Simulation summary

cyclo[CCHCHCHCH]* + * → cyclo[CCCHCHCH]* + H* on Si/Ti-terminated TiSi2(131) in the C54 structure, Miller indices referred to axes with a < b < c
functional: rev-vdW-DF2
remark: not checked against measurements
ΔE of reaction with adsorbates at infinite separation: 0.05 eV

fluorine loss from adsorbed SiH2F (SiH2F* → SiH2* + F*) on the Ni/Si-terminated NiSi(010) slab with bulk axes b < a < c
functional: RPBE//rev-vdW-DF2
remark: not checked against measurements; a bond is so stretched that an adsorbate may be little more than its pieces
ΔE of reaction with adsorbates at infinite separation: -0.55 eV

the reaction Al(C2H5)2(dmap)* → Al(C2H5)2* + dmap* on Al-terminated NiAl(100), dmap: 1-dimethylamino-2-propoxide
functional: RPBE//rev-vdW-DF2
remark: this method puts whole depositions too far uphill
ΔE of reaction with adsorbates at infinite separation: -0.55 eV

reaction Al(EtCp)(CH3)2* → Al(EtCp)(CH3)* + CH3* on Al-terminated Ni2Al3(10-11)
functional: RPBE//rev-vdW-DF2
remark: this method puts whole depositions too far uphill; an adsorbate's ring lies on the surface, and has nearly left its metal
ΔE of reaction with adsorbates at infinite separation: -0.22 eV

(2×1) Si(100) with F on every dimer atom, one each, etch step (*O)2(*SiF)SiF + F(g) → (*O)2SiF2 + *SiF• (F• breaking the Si-Si dimer bond; O inserted in two of its back bonds), lateral cell area of 1.18 nm²
functional: ωB97M-V//r²SCAN+rVV10 with a CCSD(T) cluster correction
remark: not checked against measurements
reaction energy from the separated reactants to the product: -4.35 eV

the reaction HCOOH* → CHOH* + O* on Ir(111) precovered with 1.9 acac per nm², 1.61 nm² cell, acac: acetylacetonate
functional: rev-vdW-DF2
remark: not checked against measurements
ΔE of reaction with adsorbates at infinite separation: 0.11 eV

(0001) face of beta-Si3N4 bearing 6.0 chlorine atoms and 6.0 NH groups per square nanometer, etch step (*N)2SiCl2 + HF(g) → (*N)SiCl2F + *NH (HF breaking the Si-N back bond; once the site has reacted with 1 HCl; the site also has a dative bond to *NH2), periodic slab with a lateral area of 1.50 nm²
functional: rev-vdW-DF2//r²SCAN+rVV10
remark: not checked against measurements; other bonds change too
ΔE_rxn (separated reactants → product, best site found): -2.02 eV

formation of RuCl3* and AlCl* from RuCl4* and Al* on the Al/Ru-terminated RuAl (110) facet
functional: RPBE//rev-vdW-DF2
remark: this method puts whole depositions too far uphill
ΔE of reaction with adsorbates at infinite separation: -0.30 eV

Si2H6* + Cl* → SiH3SiH2* + HCl* on Ru(0001) (5.9 Cl/nm² precoverage), simulation cell of 1.02 nm² in the surface plane
functional: optB88-vdW//rev-vdW-DF2
remark: not checked against measurements; an adsorbate has partly split; it may split as it lands
ΔE of reaction with adsorbates at infinite separation: 0.50 eV

reaction Zr(CH3CH(CH2)CH3)I3* + H* → ZrI3* + CH3CH(CH3)CH3* on Al-terminated D023-ZrAl3(110)
functional: rev-vdW-DF2
remark: this method puts whole depositions too far uphill
ΔE of reaction with adsorbates at infinite separation: -0.02 eV

non-crystalline Hf2Si2O5N2, reaction Si-O + HCl → Si-Cl + H-O of one molecule with one Si-O bond, at one representative 1.7 Å bond, attacked Si coordinated to 3 O and 1 N, leaving O coordinated to 2 Si and 1 Hf at 121° and 127° to that bond
functional: r²SCAN on r²SCAN+rVV10 geometries
remark: the same calculation in r2SCAN+rVV10 missed its lab check on reaction energies; a learned potential made the glass; other bonds change too; the search is unsure in glasses with a metal; the molecule splits at another bond first
Δ_rE relative to the infinitely separated molecule and glass, negative if exoergic: 3.27 eV

non-crystalline CaMgSi2O6, reaction Ca-O + NH3 → Ca-NH2 + H-O of one molecule with one Ca-O bond, single 2.38 Å bond chosen for low E_TS, 5 O around the attacked Ca, 1 Si and 3 Ca around the leaving O, whose other bonds make 112°, 118° and 136° with this one
functional: r²SCAN on r²SCAN+rVV10 geometries
remark: the same calculation in r2SCAN+rVV10 missed its lab check on reaction energies; a learned potential made the glass; other bonds change too; the search is unsure in glasses with a metal
Δ_rE relative to the infinitely separated molecule and glass, negative if exoergic: 0.93 eV

dissociation of adsorbed Ti(N(CH3)2)3 into adsorbed Ti(N(CH3)2)2 and adsorbed N(CH3)2 on Ti5Si3(0001) with Si/Ti termination
functional: optB88-vdW//rev-vdW-DF2
remark: this method puts whole depositions too far uphill; the program warned about an electronic state
ΔE of reaction with adsorbates at infinite separation: -0.23 eV

non-crystalline WO3, reaction W-O + H2O → W-OH + H-O of one molecule with one W-O bond, for one representative 1.83 Å W–O bond, attacked W coordinated by 6 O, leaving O by 2 W, W–O–W angle 112°
functional: rev-vdW-DF2 on r²SCAN+rVV10 geometries
remark: the same calculation in r2SCAN+rVV10 missed its lab check on reaction energies; a learned potential made the glass; its cells are open ones, with large voids; the search is unsure in glasses with a metal; the attacked bond doesn't fully break
Δ_rE relative to the infinitely separated molecule and glass, negative if exoergic: 0.05 eV

reaction NiCp(NO)* + H* → Ni(NO)* + CpH* on Ni(111)
functional: rev-vdW-DF2
remark: this method puts whole depositions too far uphill; a ligand is bound by another atom than usual
ΔE of reaction with adsorbates at infinite separation: 0.53 eV

surface step Si3H8* → SiH3SiHSiH3* + H* on the Si-terminated (011) facet of MnP-structured RhSi (axis convention b < a < c) at 12.6 Si/nm² precoverage, simulation cell of 1.58 nm² in the surface plane
functional: rev-vdW-DF2
remark: not checked against measurements; the search may have missed a lower arrangement of the layer
ΔE of reaction with adsorbates at infinite separation: -0.82 eV

SiH2I2* ⟶ SiH2I* + I* on a 8.9 nm⁻² Cl-precovered, Si-terminated IrSi(011) surface (b < a < c), simulation cell of 1.57 nm² in the surface plane
functional: optB88-vdW//rev-vdW-DF2
remark: not checked against measurements; it may split as it lands
ΔE of reaction with adsorbates at infinite separation: -0.93 eV

clean GaAs(111)B-2×2, reaction Ga(C2H5)3(g) → Ga(C2H5)2* + C2H5* (dissociative adsorption) at two atoms of one trimer (bare As and bare As), 1.66 nm² cell
functional: r²SCAN+rVV10
remark: not checked against measurements; other bonds change too
reaction energy relative to the separated reactants: -0.24 eV

reaction Hf(CH3O)(MeCp)2(CH2)* → Hf(CH3O)(MeCp)2* + CH2* on Si-terminated HfSi(210) (axes b < c < a)
functional: optB88-vdW//rev-vdW-DF2
remark: this method puts whole depositions too far uphill
ΔE of reaction with adsorbates at infinite separation: -0.07 eV

reaction Co(acac)3* → Co(CH3C(O)CC(CH3)O)(acac)2* + H* on Co/Si-terminated CoSi2(110), acac: acetylacetonate
functional: rev-vdW-DF2
remark: this method puts whole depositions too far uphill
ΔE of reaction with adsorbates at infinite separation: -1.05 eV

Si2H6* → 2 SiH3* on I-precovered, Si-terminated TaSi2(10-12) (6.5 I nm⁻²), simulation cell of 1.53 nm² in the surface plane
functional: rev-vdW-DF2
remark: not checked against measurements; the surface itself rearranges; an adsorbed state may be short-lived; the layer rearranges into a higher form than its reference, and a lower one may exist; the search may have missed a lower arrangement of the layer
ΔE of reaction with adsorbates at infinite separation: 1.30 eV

non-crystalline TeO2, reaction Te-O + HF → Te-F + H-O of one molecule with one Te-O bond, lowest-lying among such bonds considered
functional: r²SCAN+rVV10
remark: this method missed its lab check on reaction energies; a learned potential made the glass; the attacked bond doesn't fully break
Δ_rE relative to the infinitely separated molecule and glass, negative if exoergic: -1.18 eV

BCl3(ads) → BCl2(ads) + Cl(ads) on the Rh(100) surface
functional: rev-vdW-DF2
remark: not checked against measurements
ΔE of reaction with adsorbates at infinite separation: -1.01 eV

amorphous SiO2 with 4.1 OH per nm², reaction O-H* + O-B(OH)2* → (O)2B(OH)* + H2O (condensation; following O-H* + BCl3 → O-BCl2* + HCl and then O-BCl2* + H2O → O-BCl(OH)* + HCl and then O-BCl(OH)* + H2O → O-B(OH)2* + HCl; the grafted B is bonded to one O of the surface), 1.45 nm² cell
functional: rev-vdW-DF2//r²SCAN+rVV10
remark: not checked against measurements; one patch of a glass that a learned potential made
reaction energy with products at infinite separation: 0.20 eV
best-site reaction energy, products separated: 0.05 eV
ΔE_rxn (adsorbed products, before desorption): -0.18 eV
E_des of the gaseous product: 0.38 eV

reaction Ta((CH3)3CN)(N(CH3)2)2(NH)* + H* → Ta((CH3)3CN)(N(CH3)2)(NH)* + HN(CH3)2* on N-terminated ε-TaN(10-11)
functional: r²SCAN+rVV10//rev-vdW-DF2
remark: this method puts whole depositions too far uphill
ΔE of reaction with adsorbates at infinite separation: -0.42 eV

unpassivated InP(110) surface, etch step *PH2 + *PH → *P + PH3(g) (PH3 forming from PH2 and a neighbouring PH; once the site has reacted with 3 HBr), lateral cell area of 1.47 nm²
functional: r²SCAN+rVV10
remark: not checked against measurements; other bonds change too; the initial surface may have a lower form; the reference surface relaxed to a lower form
ΔE_rxn (to separated products): 1.76 eV
reaction energy to separated products at the most favourable site found: 1.02 eV

bare (100) surface of Si0.5Ge0.5, p(2×2) reconstructed with tilted dimers, etch step (*Ge)(*GeBr)(*Si)SiBr → (*Ge)(*Si)SiBr2 + *Ge (Br moving from its neighbour; once the site has reacted with 1 Br2), periodic slab with a lateral area of 1.22 nm²
functional: r²SCAN+rVV10
remark: not checked against measurements; one random arrangement of the alloy; other bonds change too
reaction energy (to the product, at the best site found): 2.42 eV

reaction of adsorbed Al(CH3)2Cl with adsorbed CuI to form adsorbed Al(CH3)2ClI and an adsorbed copper atom on Al/Cu-terminated θ-CuAl2(101)
functional: RPBE//rev-vdW-DF2
remark: this method puts whole depositions too far uphill
ΔE of reaction with adsorbates at infinite separation: 0.26 eV

reaction SiH2Cl2* → SiH2Cl* + Cl* on Ru/Si-terminated CsCl-type RuSi(110) with 16.5 Ru per nm² preadsorbed, simulation cell of 0.97 nm² in the surface plane
functional: RPBE//rev-vdW-DF2
remark: not checked against measurements; the program warned about an electronic state; an adsorbed state may be short-lived; it may split as it lands; the surface itself rearranges
ΔE of reaction with adsorbates at infinite separation: -2.13 eV

clean Ti(0001), reaction AlMe3 → AlMe2* + Me* (dissociative adsorption), 1.19 nm² slab cell
functional: RPBE//r²SCAN+rVV10
remark: not checked against measurements; its electronic state is in doubt; other bonds change too; r2SCAN+rVV10's magnetism here may be an artefact
reaction energy relative to the separated reactants: -2.37 eV

the reaction CCHCHCHO* → CHCHCHC* + O* on Pt(111)
functional: optB88-vdW//rev-vdW-DF2
remark: not checked against measurements
ΔE of reaction with adsorbates at infinite separation: 0.47 eV

the reaction AlH(CH3)2* → AlH(CH3)* + CH3* on Al-terminated Al3Ti(110) precovered with 17.1 Al per nm², 1.4 nm² cell
functional: optB88-vdW//rev-vdW-DF2
remark: this method puts whole depositions too far uphill
ΔE of reaction with adsorbates at infinite separation: 0.25 eV